crystal; symmetry; system; theory; remark; result
rhombohedral LaGaO3; R-3c; F on O's site; r2SCAN with HSE06 band edges; -; "charge-state transition level (+/−) referenced to the VBM 5.27 eV; charge-state transition level (+/−) under the CBM 0.20 eV"
orthorhombic AgCuS; No. 62; samarium substitutional on silver; r2SCAN with HSE06 band edges; "further charges may be stable; 4f levels left out"; "charge-state transition level (2+/+) referenced to the VBM 0.70 eV; charge-state transition level (2+/+) under the CBM 0.52 eV; charge-state transition level (+/0) referenced to the VBM 0.97 eV; charge-state transition level (+/0) under the CBM 0.25 eV"
MgCd2S3; Imm2; Cd vacancy; r2SCAN with HSE06 band edges; further charges may be stable; "charge-state transition level (3+/2+) referenced to the VBM 0.01 eV; charge-state transition level (3+/2+) under the CBM 2.77 eV; charge-state transition level (−/2−) referenced to the VBM 1.62 eV; charge-state transition level (−/2−) under the CBM 1.16 eV"
Al4SiC4; P63mc; B on Si's site; r2SCAN with HSE06 band edges; further charges may be stable; "charge-state transition level (0/−) referenced to the VBM 0.47 eV; charge-state transition level (0/−) under the CBM 1.46 eV"
cubic perovskite CaCsF3; -; vacancy on the F sublattice (V_F); r2SCAN with HSE06 band edges; -; "charge-state transition level (+/0) referenced to the VBM 6.79 eV; charge-state transition level (+/0) under the CBM 2.45 eV; charge-state transition level (0/−) referenced to the VBM 8.67 eV; charge-state transition level (0/−) under the CBM 0.57 eV"
cubic diamond (C); -; S at a substitutional site (S_C); HSE06 hybrid DFT; -; "charge-state transition level (2+/+) referenced to the VBM 2.47 eV; charge-state transition level (2+/+) under the CBM 2.84 eV; charge-state transition level (+/0) referenced to the VBM 3.76 eV; charge-state transition level (+/0) under the CBM 1.54 eV; charge-state transition level (0/−) referenced to the VBM 5.21 eV; charge-state transition level (0/−) under the CBM 0.09 eV"
2H-SnS2; -; O-on-S substitution (O_S); HSE06 hybrid DFT; -; "charge-state transition level (2+/0) referenced to the VBM 0.18 eV; charge-state transition level (2+/0) under the CBM 2.22 eV"
wurtzite GaN; P63mc, No. 186; Zn–vacancy defect pair (Zn_Ga–V_Ga); r2SCAN meta-GGA; "Zn_Ga–v_Ga(0) can rearrange into a lower defect; the host may rearrange around Zn_Ga–v_Ga(0); Zn_Ga–v_Ga can rearrange into a lower defect"; charge-state transition level (0/−) referenced to the VBM 0.41 eV
monoclinic ZnAs2O4; P21/c, No. 14; Li-on-Zn substitution (Li_Zn); r2SCAN+rVV10 with HSE06 band edges; further charges may be stable; "charge-state transition level (0/−) referenced to the VBM 1.20 eV; charge-state transition level (0/−) under the CBM 3.64 eV"
hexagonal CuCaAs; P63/mmc, No. 194; antisite Ca on the Cu sublattice (Ca_Cu); HSE06 hybrid DFT; -; "charge-state transition level (+/0) referenced to the VBM 0.49 eV; charge-state transition level (+/0) under the CBM 0.02 eV"
CuScHfS4; Imma; Mg on Sc's site; HSE06 hybrid DFT; -; "charge-state transition level (0/−) referenced to the VBM 0.01 eV; charge-state transition level (0/−) under the CBM 0.89 eV"
monoclinic ZrO2; -; Nb–vacancy defect pair (Nb_Zr–V_Zr); HSE06 hybrid DFT; "the host may rearrange around Nb_Zr–v_Zr(+1); the host may rearrange around Nb_Zr–v_Zr(0)"; "charge-state transition level (+/0) referenced to the VBM 1.60 eV; charge-state transition level (+/0) under the CBM 3.61 eV"